Calculated properties

| Crystal | Symmetry | System | Theory | Surface energy γ [J m-2] |
|---|---|---|---|---|
| tetragonal BaMg₂AuSi | I4mm | (100)-oriented surface, film thickness 4.5 Å | PET-OMat-S (machine-learned potential) | 0.68 |